Computed values

When CdPd5As in P4/mmm, no. 123 is calculated with DFT-r2SCAN, the formation enthalpy is -0.42 eV per atom.

We ran MS-B86bl on K6OPo2 in P-3m1, no. 164 and found that its formation enthalpy is -0.90 eV per atom.

When Sr2PdAlGa2 in P-6m2 is calculated with vdW-DF2, the formation enthalpy is -0.61 eV per atom.

When BeCuAgSnTe4 in I-4, no. 82 is calculated with DFT-HSE06, the formation enthalpy is -0.30 eV per atom.

We ran r²SCAN+rVV10 on IrPt2Sn in P4/mmm and found that its formation enthalpy is -0.25 eV per atom.

When TaPd in P4/nmm, no. 129 is calculated with DFT-HSE06, the formation enthalpy is -0.50 eV per atom.

We ran PET-MAD-S 1.6 (machine-learned potential) on Cs2SeF2BrCl3 in Fmm2, no. 42 and found that its formation enthalpy is -1.68 eV per atom.

We ran DFT-r2SCAN on Sr2LaHfO6 in C2/m, no. 12 and found that its formation enthalpy is -3.20 eV per atom.

When Sc2ZrZn in P4/mmm, no. 123 is calculated with WC (remark: doubtful: it includes the strain energy of another functional's geometry), the formation enthalpy is -0.21 eV per atom.

We ran DFT-HSE06 on BaSrTiTe2Se2 in P2_1, no. 4 and found that its formation enthalpy is -1.64 eV per atom.

We ran optB88-vdW on TaMoZnPt in Pmmm, no. 47 and found that its formation enthalpy is -0.26 eV per atom.

We ran MS-B86bl on TlSbF6 (thallium hexafluoroantimonate) in R-3, no. 148 and found that its formation enthalpy is -2.14 eV per atom.

When Ca2AuAs in Fm-3m, no. 225 is calculated with DFT (LDA), the formation enthalpy is -1.03 eV per atom.

We ran r²SCAN+D3(BJ)-ATM on Zr3NbC2N2 in P-6m2, no. 187 and found that its formation enthalpy is -1.36 eV per atom.

We ran WC on Na2Li2SSe in P4mm, no. 99 and found that its formation enthalpy is -1.27 eV per atom.

We ran BEEF-vdW on VPSe in Immm and found that its formation enthalpy is -0.50 eV per atom.